Calculated properties

Task: estimate the LDA result for an isolated sheet of WS<sub>2</sub> (bilayer, 0° twist, S atop W).
Answer: computed smallest valence-to-conduction band gap at the same k-point 1.820 eV

Task: estimate the HSE06@PBE result for an isolated sheet of Bi<sub>2</sub>Te<sub>2</sub>S.
Answer: computed smallest valence-to-conduction band gap at the same k-point 1.713 eV

Task: estimate the r2SCAN+D3(BJ) result for an isolated sheet of Bi<sub>2</sub>Te<sub>3</sub>.
Answer: computed smallest valence-to-conduction band gap at the same k-point 1.502 eV

Q: What does HSE03 give for a sheet of InGaO2 (two layers, turned 180°, O over a hollow) (remark: doubtful: differences from other cells or methods may come from unequal k-meshes, smearings or other settings)?
A: The computed smallest valence-to-conduction band gap at the same k-point is 1.364 eV.

Task: estimate the r2SCAN result for a sheet of MoSSe (two layers, parallel, Se over S).
Answer: computed smallest valence-to-conduction band gap at the same k-point 1.085 eV

Task: estimate the HSE06 result for an isolated sheet of MoS<sub>2</sub> (double layer, 180° relative rotation, S facing a hollow of the other layer).
Answer: computed smallest valence-to-conduction band gap at the same k-point 2.262 eV

Q: What does r2SCAN give for an isolated sheet of Sb<sub>2</sub>Se<sub>2</sub>Te?
A: The computed smallest valence-to-conduction band gap at the same k-point is 1.096 eV.

Task: estimate the PBE+D3(BJ) result for an isolated sheet of Sb<sub>2</sub>Te<sub>3</sub> (two monolayers stacked with a 180° twist, tellurium above antimony).
Answer: computed smallest valence-to-conduction band gap at the same k-point 0.479 eV

Q: What does r2SCAN+rVV10 give for an isolated sheet of ordered GaTe<sub>0.5</sub>Se<sub>0.5</sub>?
A: The computed smallest valence-to-conduction band gap at the same k-point is 1.651 eV.

Task: estimate the HSE06@PBE result for a sheet of Bi2SeTe2.
Answer: computed smallest valence-to-conduction band gap at the same k-point 1.711 eV

Task: estimate the PBE0@PBE result for an isolated sheet of Bi<sub>2</sub>Se<sub>2</sub>Te (two monolayers stacked with a 180° twist, selenium above bismuth).
Answer: computed smallest valence-to-conduction band gap at the same k-point 1.795 eV

Task: estimate the HSE06@PBE result for an isolated sheet of ordered InSe<sub>0.5</sub>S<sub>0.5</sub> (two monolayers stacked with a 180° twist, selenium above indium).
Answer: computed smallest valence-to-conduction band gap at the same k-point 1.944 eV